HfPtSSe3 in P3m1 by MS1 (remark: doubtful: it includes the strain energy of another functional's geometry) -> ΔE_f -0.94 eV/atom
Zn6S3Te2Se in C2 by revTPSS (remark: doubtful: it includes the strain energy of another functional's geometry) -> ΔE_f -0.55 eV/atom
GaAl2N2Sb in I-4m2 by revTPSS (remark: doubtful: it includes the strain energy of another functional's geometry) -> ΔE_f -0.30 eV/atom
W4TiN5 in P-6m2 by r2SCAN -> ΔE_f -0.55 eV/atom
AuPbAsO4 in P-1 by rev-vdW-DF2 (remark: doubtful: it includes the strain energy of another functional's geometry) -> ΔE_f -1.11 eV/atom
Ge3PO4F3 in P1 by SevenNet-0 (machine-learned potential) -> ΔE_f -1.93 eV/atom
RbPbI3 in I4/mcm by r2SCAN -> ΔE_f -1.28 eV/atom
BaAg2Te2 in I4/mmm by r2SCAN -> ΔE_f -0.89 eV/atom
SrH2PbO2BrCl in Cm by MACE-MPA-0 (machine-learned potential) -> ΔE_f -1.74 eV/atom
CsNaCd2Sb2 in P-3m1 by SevenNet-l3i5 (machine-learned potential) -> ΔE_f -0.39 eV/atom
ZrVSe4 in C2/m by rVV10 -> ΔE_f -0.92 eV/atom
CaZrNb2B8 in Immm by PBEsol -> ΔE_f -0.77 eV/atom
Cd3HgS3Se in Pm by AM05 -> ΔE_f -0.47 eV/atom
HfCr5Ga2 in P-4m2 by SOGGA -> ΔE_f 0.00 eV/atom
BaAgAsSe3 in P21/m by r²SCAN+SOC (remark: doubtful: it includes the strain energy of another functional's geometry) -> ΔE_f -0.84 eV/atom
Ti2NiB2 in P4/mbm by r2SCAN -> ΔE_f -0.78 eV/atom
Hg4MnSe2Te3 in Imm2 by PET-OMat-S (machine-learned potential) (remark: not the ground state) -> ΔE_f -0.16 eV/atom
Mg2Cu2AsP in Imma by HSE06 -> ΔE_f -0.49 eV/atom
Sc4Zr in I4/m by LDA -> ΔE_f 0.01 eV/atom
V2CuC in R-3m by LDA (remark: doubtful: it includes the strain energy of another functional's geometry) -> ΔE_f -0.25 eV/atom
Hf3Ru6In2Ga in Immm by optB88-vdW (remark: doubtful: it includes the strain energy of another functional's geometry) -> ΔE_f -0.45 eV/atom
ZnLaYAl in F-43m by r2SCAN -> ΔE_f -0.39 eV/atom
PbS2 in Pbcn by LDA -> ΔE_f -0.42 eV/atom
ZnGeSe2 in P3m1 by vdW-DF3-opt1 -> ΔE_f -0.41 eV/atom